| compound | symmetry | functional | bulk modulus B$_0$ [GPa] |
|---|---|---|---|
| Hf2Se3 | C2/m | r2SCAN meta-GGA | 76 |
| TiP | I41md | r2SCAN meta-GGA | 135 |
| BiAl(BO3)2 | R-3 | r2SCAN meta-GGA | 172 |
| BaPdSn3 | I4mm | r2SCAN meta-GGA | 61 |